Q: What does LAK on r2SCAN geometries give for a Zn atom (bonded to 4 O at 1.93 to 2.04 Å) (the lower in coupling of 2 such) in amorphous gallium-zinc oxide (1:2 Ga:Zn) (defect-free, quenched sample 4) (remark: such values missed their lab check; a learned potential made the glass)?
A: The ⁶⁷Zn quadrupolar coupling constant C_Q is -14.5 MHz.

Q: What does r2SCAN with semicore states give for a Zn atom (bonded to 5 O at 1.96 to 2.23 Å) in amorphous indium-zinc oxide (1:5 In:Zn) (defect-free, quenched sample 6) (remark: such values missed their lab check; a learned potential made the glass; the sign means little, as η is near 1)?
A: The ⁶⁷Zn quadrupolar coupling constant C_Q is 21.3 MHz.

Q: What does HSE06 on r2SCAN geometries give for a Zn atom (with a share of the trapped electrons; neighbours O at 1.95, 2.06 and 2.10 Å; nearest metal Zn at 2.42 Å; 2.85 Å from the defect) at interstitial H (charge -1; as a hydroxyl; nearest metals Zn at 2.6 Å, Zn at 2.7 Å, Zn at 2.9 Å, Ga at 3.0 Å and In at 3.2 Å) in amorphous indium gallium zinc oxide with an atomic ratio of In:Ga:Zn = 1:3:6 (remark: such values missed their lab check; a learned potential made the glass; it may ionize in a larger cell; metals trap two of the electrons, and in HSE06 such forms are almost never as stable as charge +1)?
A: The ⁶⁷Zn quadrupolar coupling constant C_Q is -21.8 MHz and the η (EFG) is 0.68.

Task: estimate the HSE06 on r2SCAN geometries result for a Zn atom (bonded to 4 O; 2.37 Å from the defect) at interstitial H (charge -1; as a hydroxyl; nearest metals Zn at 2.3 Å, Zn at 2.4 Å, Zn at 2.6 Å, Ga at 2.6 Å and Zn at 2.6 Å) in amorphous Ga-Zn oxide (Ga:Zn = 1:5) (remark: such values missed their lab check; a learned potential made the glass; metals trap two of the electrons, and in HSE06 such forms are almost never as stable as charge +1; includes a lasting rearrangement of the glass).
Answer: ⁶⁷Zn quadrupolar coupling constant C_Q 16.4 MHz

Task: estimate the r2SCAN meta-GGA result for a Zn atom (bonded to 4 O; 3.25 Å from the defect) at an O vacancy holding one H (charge -1; as H on metal; the missing O was bonded to 1 In and 3 Zn; nearest metals In at 1.5 Å, Zn at 1.8 Å, Zn at 1.9 Å, Zn at 2.2 Å and In at 3.3 Å) in amorphous indium-zinc oxide (1:3 In:Zn) (remark: such values missed their lab check; a learned potential made the glass; it may ionize in a larger cell; metals trap two of the electrons, and in HSE06 such forms are almost never as stable as charge +1; the sign means little, as η is near 1).
Answer: ⁶⁷Zn quadrupolar coupling constant C_Q -21.9 MHz and η (EFG) 0.96

Task: estimate the r2SCAN meta-GGA result for a Zn atom (bonded to 4 O; 2.40 Å from the defect) at interstitial H (charge -1; as H on metal; nearest metals Zn at 1.6 Å, Ga at 1.8 Å, Zn at 2.4 Å, Ga at 3.0 Å and Zn at 3.1 Å) in amorphous Ga-Zn oxide (Ga:Zn = 1:1) (remark: such values missed their lab check; a learned potential made the glass; usually not the lowest form at this charge).
Answer: ⁶⁷Zn quadrupolar coupling constant C_Q 32.2 MHz and η (EFG) 0.49

Q: What does LAK on r2SCAN geometries give for a Zn atom (bonded to 3 O and 1 H; to 4 O without the defect; 1.71 Å from the defect) at interstitial H (charge -1; as H on metal; nearest metals Zn at 1.6 Å, Zn at 1.7 Å, In at 2.9 Å, In at 2.9 Å and Zn at 3.0 Å) in amorphous indium gallium zinc oxide with an atomic ratio of In:Ga:Zn = 1:1:4 (remark: such values missed their lab check; a learned potential made the glass; usually not the lowest form at this charge)?
A: The ⁶⁷Zn quadrupolar coupling constant C_Q is -19.9 MHz.